Crystal; Space group; Theory; Result
BiAg2Pd8; C2/m; DFT-r2SCAN; density of electronic states at εF 0.44 per eV per atom
Sn4PtRh2; R-3m; DFT-r2SCAN; atomic volume 20 A^3/atom
NpAuCsTe3; Cmcm; r²SCAN+rVV10; "5p-projected electron count per Cs site in the occupied bands 6.0; VBM-referenced center of mass of the occupied Cs 5p partial DOS -8.51 eV; 5d-projected electron count per Au site in the occupied bands 9.7; VBM-referenced center of mass of the occupied Au 5d partial DOS -3.88 eV; 6d-projected electron count per Np site in the occupied bands 2.4; 5f-projected electron count per Np site in the occupied bands 4.1"
TiCe3K3Se8; R-3m; r²SCAN+rVV10; "EF-referenced center of mass of the occupied Ti 3d partial DOS -3.37 eV; 4p-projected electron count per Se site in the occupied bands 4.7; EF-referenced center of mass of the occupied Se 4p partial DOS -2.87 eV"